Compound, Case, Method, Remark, Result
"Si0.5Ge0.5(100)-(2×1), with one H on each dimer atom", "reaction Ge-H* + Ru(tmm)(CO)3 → Ge-Ru(CO)3(tmm·H)* (Ru(tmm)(CO)3 = tricarbonyl(trimethylenemethane)ruthenium), 1.22 nm² cell, gas at 10 Pa", transition-state theory on HSE06-D3(BJ)//r2SCAN+rVV10, "r2SCAN+rVV10 missed its lab check on sticking probabilities; a higher saddle may lie on the way; an unconfirmed saddle; from a constrained structure, not a true saddle; one random arrangement of the alloy", "log10(net TOF / s⁻¹) at 250 °C, without competing reactions -10.2; log10(net TOF / s⁻¹) at 350 °C, without competing reactions -8.4; log10(net TOF / s⁻¹) at 450 °C, without competing reactions -7.2"
"hydroxylated hexagonal La2O3(0001), with 10.0 OH per nm²", "reaction Ru(tmm)(CO)3 → Ru(tmm)(CO)2* + CO (Ru(tmm)(CO)3 = tricarbonyl(trimethylenemethane)ruthenium) at a full inhibitor layer of aniline (bound by aniline + OH* → C6H6N* + H2O; 3.3 per nm²), 1.20 nm² cell", optB88-vdW//r2SCAN+rVV10, "not checked against measurements; from a constrained structure, not a true saddle; the slab has a lower form; the surface has many forms, and lower ones may exist", "ETS relative to the separated reactants 2.85 eV; activation energy from the adsorbed state 3.77 eV; transition-state energy difference between the inhibited and uninhibited surfaces (inhibited − uninhibited, each at its best site) 2.19 eV"
Mo(110) surface covered by half a monolayer of oxygen on triply coordinated sites in a (2×1) pattern, "reaction MoO2Cl2 → MoO2Cl* + Cl*, 1.12 nm² supercell", rev-vdW-DF2//r2SCAN+rVV10, not checked against measurements; other bonds change too; the path was followed in a higher electronic state, energy change of reaction from isolated reactants to adsorbed products -2.14 eV
bare Co(0001), "reaction MoCl5 → MoCl4* + Cl* at a full inhibitor layer of trimethoxy(propyl)silane (bound by Si(nPr)(OMe)3 → SiC6H15O3* + ½ H2; 1.4 per nm²), less one molecule per cell,, 1.47 nm² cell, gas at 10 Pa", transition-state theory on optB88-vdW//r2SCAN+rVV10, "not checked against measurements; an unconfirmed saddle; its electronic state is in doubt; other bonds change too; the product can fall back, so it assumes a further step that takes 1 s; with estimated vibrations", "log10(net TOF / s⁻¹) at 250 °C, without competing reactions 4.1; log10(net TOF / s⁻¹) at 400 °C, without competing reactions 3.8; log10(net TOF / s⁻¹) at 550 °C, without competing reactions 3.3"
OH-terminated amorphous HfO2 (6.7 OH nm⁻²), "reaction Mo(NMe2)4 → Mo(NMe2)3* + NMe2* (Mo(NMe2)4 = tetrakis(dimethylamido)molybdenum), 1.19 nm² supercell", r2SCAN+rVV10, a structure isn't fully relaxed; crowded by its periodic images; one patch of a glass that a learned potential made; other bonds change too, dTS(Mo–O) of the bond formed in the reaction 2.06 Å; dTS(N–Hf) of the bond formed in the reaction 2.17 Å; dTS(Mo–N) of the bond cleaved in the reaction 2.86 Å; lower bound for the imaginary normal-mode frequency of the first-order saddle point 54 1/cm
clean W(110), "reaction [C4H9S]* + ZrCp(NMe2)3 → NMe2* + [C4H9S]Zr(C5H5)(NMe2)2 (ZrCp(NMe2)3 = (cyclopentadienyl)tris(dimethylamido)zirconium) at a full inhibitor layer of butanethiol (bound by BuSH → C4H9S* + ½ H2; 6.1 per nm²), less one molecule per cell,, 1.48 nm² supercell", r2SCAN+rVV10, "not checked against measurements; from a constrained structure, not a true saddle; the reference layer relaxed to a lower form", ETS relative to the separated reactants 5.66 eV; activation energy from the adsorbed state 6.30 eV
"O-MoH(C5H5)2*-modified a-SiO2 (4.1 OH per square nanometre), the chemisorbed product of O-H* + MoCp2H2 → O-MoH(C5H5)2* + H2", "reaction MoH(C5H5)2* + H2 → MoH2(C5H5)2* + H* (with that H on an atom that held the fragment, and then MoC10H12 leaves to the gas), 1.45 nm² supercell", r2SCAN+rVV10, "not checked against measurements; an approximate top, which may be no true saddle; one patch of a glass that a learned potential made; the precursor's own reaction is doubtful; the slab has a lower form", activation energy from the adsorbed state 1.22 eV; ETS relative to the separated reactants 1.08 eV
"Si(100)-(2×1), with one NH2 and one H on each dimer, and every NH2 on the same side of the row", "reaction N-H* + HfCp(NMe2)3 → N-Hf(NMe2)3* + CpH (HfCp(NMe2)3 = (cyclopentadienyl)tris(dimethylamido)hafnium), 1.18 nm² cell, gas at 10 Pa", transition-state theory on optB88-vdW//r2SCAN+rVV10, r2SCAN+rVV10 missed its lab check on sticking probabilities; a higher saddle may lie on the way; crowded by its periodic images; with estimated vibrations, log10(k/s⁻¹) from the adsorbed state at 250 °C -2.5
bare TiN(100) slab, "reaction HfCl4 → HfCl3* + Cl* at a full inhibitor layer of aniline (bound by aniline → C6H6N* + ½ H2; 4.5 per nm²), less one molecule per cell,, lateral cell area 1.78 nm², under 10 Pa of gas", transition-state theory on optB88-vdW//r2SCAN+rVV10, "not checked against measurements; from a constrained structure, not a true saddle; the top may be a constrained point on the way into the layer; with estimated vibrations", "log kb (base 10, backward reaction, s⁻¹) at 250 °C -9.9; log10 of the probability of reaction per gas-surface collision at 250 °C -2.8"
"bare cubic TaN(100), distorted", "reaction aniline → NHPh* + H* (by N-H scission, with the H going to the surface's N), 1.54 nm² cell", optB88-vdW//r2SCAN+rVV10, r2SCAN+rVV10 missed its lab check on barriers; a structure isn't fully relaxed; its electronic state is in doubt; the ideal slab's distortion is peculiar to this cell, activation energy from the adsorbed state 1.26 eV; ETS relative to the separated reactants -0.88 eV
a-MoO3 surface (4.1 OH nm⁻²) representing the native oxide of molybdenum, "reaction [C5H5N]* + Ru(tmm)(CO)3 → [C5H5N]Ru(tmm)(CO)2* + CO (Ru(tmm)(CO)3 = tricarbonyl(trimethylenemethane)ruthenium) at a full inhibitor layer of pyridine (bound by pyridine → C5H4N* + H*; 2.0 per nm²), lateral cell area 1.46 nm², under 10 Pa of gas", transition-state theory on r2SCAN+rVV10, "not checked against measurements; a structure isn't fully relaxed; from a constrained structure, not a true saddle; one patch of a glass that a learned potential made; with estimated vibrations", log10 of the first-order pre-exponential factor for reaction of the adsorbed species in s⁻¹ at 250 °C 13.2; log10(k/s⁻¹) from the adsorbed state at 250 °C -9.5
unpassivated (111)-oriented CoSi2 with a terminal Si-Co-Si trilayer, "reaction [C4H9S]* + MoCl5 → Cl* + [C4H9S]MoCl4 at a full inhibitor layer of butanethiol (bound by BuSH → C4H9S* + H*; 3.6 per nm²), lateral cell area 1.10 nm², under 10 Pa of gas", transition-state theory on optB88-vdW//r2SCAN+rVV10, "not checked against measurements; each molecule is taken to wait as the bound ion; other bonds change too; the adsorbed precursor is ionized, so this holds only at about one per cell; with estimated vibrations", "log10(net TOF / s⁻¹) at 250 °C, without competing reactions -7.4; log10(net TOF / s⁻¹) at 400 °C, without competing reactions -3.7; log10(net TOF / s⁻¹) at 550 °C, without competing reactions -3.1"
clean Ta(110), "tricarbonyl(trimethylenemethane)ruthenium adsorbed, lateral cell area 1.23 nm², under 10 Pa of gas", transition-state theory on optB88-vdW//r2SCAN+rVV10, not checked against measurements; the adsorbed molecule has a nearly broken bond, "base-10 logarithm of the equilibrium fractional coverage of the intact adsorbate at 250 °C, without reactions 0.0"
clean Cu(100), "reaction RuO4 → RuO3* + O*, 1.01 nm² supercell", r2SCAN+rVV10, -, dTS(Ru–O) of the bond cleaved in the reaction 2.25 Å; lower bound for the imaginary normal-mode frequency of the first-order saddle point 49 1/cm; zero-point energy correction to the transition-state energy relative to the separated reactants -0.05 eV
clean Ru(0001), "reaction Hf(NMe2)4 → Hf(NMe2)3* + NMe2* (Hf(NMe2)4 = tetrakis(dimethylamido)hafnium) at a full inhibitor layer of (dimethylamino)dimethyl(octyl)silane (bound by SiMe2(nOct)(NMe2) → SiC12H28N* + ½ H2; 1.9 per nm²), less one molecule per cell,, lateral cell area 1.57 nm², under 10 Pa of gas", transition-state theory on optB88-vdW//r2SCAN+rVV10, not checked against measurements; the reference layer relaxed to a lower form; with estimated vibrations, log10(k/s⁻¹) from the adsorbed state at 250 °C -8.1
bare NiAl(110), "reaction Hf(MeCp)2Me(OMe) → Hf(MeCp)2Me* + OMe* (Hf(MeCp)2Me(OMe) = methoxo(methyl)bis(methylcyclopentadienyl)hafnium), 0.92 nm² cell, gas at 10 Pa", transition-state theory on rev-vdW-DF2//r2SCAN+rVV10, this method missed its lab check on sticking probabilities; a lower path may exist; crowded by its periodic images; with estimated vibrations, log10(k/s⁻¹) from the adsorbed state at 250 °C 1.1